Simulation summary

[HSE06+D3] AuGaTe2 (I-42d): formation energy = -0.23 eV per atom
[Boltzmann equation in PET-MAD, on a structure that the potential relaxed and DFT didn't] CuPd3O4 (Cmmm), temperature: 300: direction-averaged lattice thermal conductivity at 300 K from the phonon BTE with a machine-learning interatomic potential = 45.15 W/mK, phonon thermal conductivity in the direction of highest conductivity at 300 K from Boltzmann transport calculations with an ML potential = 54.12 W/mK, lowest directional lattice thermal conductivity at 300 K from the Boltzmann transport equation with a machine-learning interatomic potential = 36.18 W/mK, ratio of κL along the most conductive direction to that along the least conductive at 300 K (Boltzmann transport, ML interatomic potential) = 1.50, isotopically pure mean κL at 300 K (MLIP, BTE) = 48.65 W/mK, average phonon broadening relative to mode frequency at 300 K from the BTE with a machine-learning force field = 0.60 %
[r2SCAN+rVV10] Hg2KMo2NbSe4Te2 (Cmcm, #63): crystallographic density Dx = 7.39 g cm⁻³, formation energy with respect to competing phases = 29 meV/atom, cohesive energy per atom = 3.74 eV per atom
[strained cells' stresses (r2SCAN)] AsHgP (Pna2_1, #33), temperature: 600, bands: hse06, carriers: holes, doping: 19: longitudinal elastic modulus (AMSET input) = 83 GPa
[r²SCAN] AgCsF2 (P4/mmm, #123): crystallographic density Dx = 5.44 g cm⁻³, formation energy with respect to competing phases = 47 meV/atom, cohesive energy per atom = 3.32 eV per atom
[r²SCAN] CuScTe4Tl2Zn (R3m, #160), temperature: 300: r2SCAN Boltzmann-transport lattice thermal conductivity κl along the best-conducting direction at 300 K = 0.98 W/mK, r2SCAN-BTE orientationally averaged lattice thermal conductivity at 300 K in the isotopically pure limit = 0.77 W/mK, proportion of heat-carrying phonon scattering due to four-phonon interactions in an r2SCAN BTE calculation at 300 K = 22.1 %, phonon mean-free-path at a normalised accumulated thermal conductivity of 0.5 at 300 K (Peierls–Boltzmann equation, r²SCAN) = 5.4 nm, r2SCAN phonon thermal conductivity in the a direction at 300 K from Boltzmann transport theory = 0.98 W/mK, r2SCAN lattice thermal conductivity κL in the b direction at 300 K from the phonon Boltzmann equation = 0.98 W/mK
[r2SCAN with the gap of HSE06, with independent particles] AlCa2O18Sn5Sr3Y (P2_1, #4): maximum principal long-wavelength index of refraction = 1.92, single-oscillator energy E0 = 10.1 eV
[r²SCAN] Fe2S3Sr (Pmc2_1, #26): net magnetization = 0.00 Bohr magnetons per atom
[Boltzmann equation in PET-MAD, on a structure that the potential relaxed and DFT didn't] O12W3Y2 (I4_1/a, #88), temperature: 300: direction-averaged lattice thermal conductivity at 300 K from the phonon BTE with a machine-learning interatomic potential = 1.60 W/mK, isotopically pure mean κL at 300 K (MLIP, BTE) = 1.60 W/mK, average phonon broadening relative to mode frequency at 300 K from the BTE with a machine-learning force field = 3.63 %, fractional contribution of the wave-like channel to κph at T = 300 K from the BTE using a machine-learning potential (MLP) = 30.10 %, τ_4ph⁻¹/τ_tot⁻¹ for heat-carrying phonons at T = 300 K (machine-learned potential, Boltzmann equation) = 6.4 %, phonon MFP at 50% of cumulative κL at 300 K from the Boltzmann transport equation with an MLIP = 4.4 nm
[r2SCAN+rVV10] O2Sr (P3_121, #152): bulk modulus = 88 GPa
[r2SCAN+rVV10] ZnSb2 (P21/c), (100) surface: E_vac − E_VBM = 4.50 eV
[r²SCAN] Ti2B2C (R-3m): ρph(300 K) along the best-conducting direction (r2SCAN, SOC-corrected where applicable) = 8.49 micro-ohm cm